DFT results

Q: What does HSE06 give for the neutral Si vacancy in Co4ZnSi3 (space group R3) (relative to the pure elements, supercell of 32 atoms) (remark: doubtful: it includes the strain energy of another functional's geometry)?
A: The E_f is 2.30 eV.

Q: What does r2SCAN+D3(BJ) give for the neutral Cu vacancy (next to 8 Cu and 4 Pd) in Pd4Cu5 (space group Immm) (supercell size: 27 atoms, chemical potential limit: Cu-rich)?
A: The E_f is 1.44 eV.

Task: estimate the PET-OMat-S (machine-learned potential) result for a neutral Au antisite on the U site in UAu2Al2 (space group Cmme) (relative to the pure elements, supercell of 30 atoms) (remark: not the ground state; doubtful).
Answer: E_f 1.13 eV

Q: What does r²SCAN give for a neutral Hg antisite on the Sn site in Cs2SnHg2Te4 (space group P-1) (relative to the pure elements, supercell of 36 atoms) (remark: doubtful: it includes the strain energy of another functional's geometry)?
A: The E_f is 0.46 eV.

Task: estimate the HSE06 result for a neutral Ru vacancy in RuRh2Ga3 (space group P-3m1) (36-atom cell, from the pure elements) (remark: doubtful: it includes the strain energy of another functional's geometry).
Answer: E_f 1.07 eV

Q: What does SevenNet-0 (machine-learned potential) give for the neutral H vacancy in LiH2AsOF6 (space group Imma) (relative to the pure elements, supercell of 44 atoms)?
A: The E_f is 3.46 eV.

Task: estimate the optB88-vdW result for the neutral Ni vacancy in Ni4AuIn (space group F-43m) (relative to the pure elements, supercell of 24 atoms) (remark: doubtful: it includes the strain energy of another functional's geometry).
Answer: E_f 0.56 eV

Q: What does PBEsol give for a neutral Cd vacancy (next to 1 S and 3 Te) in CdZn3STe3 (space group Pm) (32-atom cell, from the pure elements)?
A: The E_f is 2.15 eV.

Task: estimate the r²SCAN result for the neutral Hf vacancy (site 2 of 2) in Hf4MoC5 (space group R-3m) (relative to the pure elements, supercell of 30 atoms).
Answer: E_f 9.53 eV

Q: What does r²SCAN give for the neutral P vacancy (site 5 of 5) in In6AlP5Sb2 (space group R3m) (relative to the pure elements, supercell of 42 atoms) (remark: doubtful)?
A: The E_f is 2.77 eV.

Task: estimate the PET-MAD-S 1.6 (machine-learned potential) result for the neutral Pd vacancy (10-fold site) in Pd7SnSb2 (space group I4/mmm) (relative to the pure elements, supercell of 30 atoms).
Answer: E_f 1.11 eV

Q: What does HSE06 give for the neutral Ti vacancy (next to 4 C and 2 N) in Hf3Ti2C2N3 (space group Imm2) (relative to the pure elements, supercell of 50 atoms) (remark: doubtful: it includes the strain energy of another functional's geometry)?
A: The E_f is 4.99 eV.

Q: What does LDA give for the neutral Ga vacancy (site 7 of 7) in Ga7P3AsSb3 (space group Cm) (relative to the pure elements, supercell of 42 atoms) (remark: doubtful: it includes the strain energy of another functional's geometry)?
A: The E_f is 2.58 eV.

Q: What does PBEsol give for the neutral Si vacancy (site 2 of 3) in La2MnIr3Si4 (space group P-4m2) (relative to the pure elements, supercell of 30 atoms)?
A: The E_f is 2.58 eV.

Task: estimate the r²SCAN result for the neutral Rh vacancy (site 2 of 3) in Ca2Rh4InSb3 (space group P-4m2) (relative to the pure elements, supercell of 30 atoms).
Answer: E_f 1.13 eV

Task: estimate the PBEsol result for a neutral Hf-on-Nb antisite in HfTa2NbN4 (space group P3m1) (32-atom cell, from the pure elements).
Answer: E_f -1.11 eV